When Ag2Cu2O3 [I41/amd] is calculated with r²SCAN+rVV10, the rigidity modulus is 17.1 GPa and the modulus of elasticity is 49.1 GPa. When MoFeCsO₅ [P2₁, monoclinic] is calculated with r2SCAN, the maximum local magnetic moment is 3.48 μB, the μ0M is 0.00 T and the energy gain of the FM state over the most stable alternative spin configuration is -340.4 meV per magnetic atom. When YSr₂O₃ [Immm, orthorhombic] is calculated with r2SCAN, the calculated energy band gap is 0.00 eV. We ran HSE06 on Mn₄CsAsS₃ [Cmcm, orthorhombic] and found that its E_form is -1.02 eV/atom. When CrLi₂Si₄O₁₀ [P1̄, triclinic] is calculated with r²SCAN+U+rVV10, the bulk modulus K is 38 GPa. When the (001) surface of Fe₂AgLiTe₄ [I4̄, tetragonal] is calculated with r²SCAN+rVV10, the surface energy γ is 0.43 J/m2. We ran r2SCAN on AlB2-type titanium diboride and found that its net magnetic moment μ is 0.00 Bohr magnetons per atom. We ran r²SCAN+rVV10 on Au₄PCl [C2/m, monoclinic] and found that its E_form is -0.12 eV/atom. We ran PBEsol+DMFT at 600 K with a fixed double counting, paramagnetic on CoZnCa₃O₆ [Cmcm, orthorhombic] (double counting: fixed, kelvin: 600) and found that its largest long-lived local moment of the paramagnet along a single axis from dynamical mean-field theory is 1.80 μB and its largest unscreened (instantaneous) local moment along one axis within DMFT is 2.11 μB. When MoGa₃O₆ [R3̄, rhombohedral] is calculated with r²SCAN+U, the volumetric mass density is 6.52 g/cc and the energy relative to the most stable decomposition products is 23 meV per atom. When WNbO₄ [I4₁md, tetragonal] is calculated with r2SCAN, the rigidity modulus is 113 GPa and the modulus of elasticity is 300 GPa. When MoVY₂O₆ [R3, rhombohedral] is calculated with r²SCAN+U, the bulk modulus K is 163 GPa. When TlPbOF [P4/nmm] is calculated with r²SCAN+rVV10, the calculated energy band gap is 1.63 eV. We ran r²SCAN+rVV10 on Sn₃CrP₄ [P3, trigonal] and found that its E_form is -0.02 eV/atom. When SnZnS [C2/m, monoclinic] is calculated with r²SCAN+rVV10, the net magnetic moment μ is 0.00 Bohr magnetons per atom. When Ba2MgMoO6 [Fm-3m] is calculated with r2SCAN, the cell volume per atom is 13.3 Å^3/atom.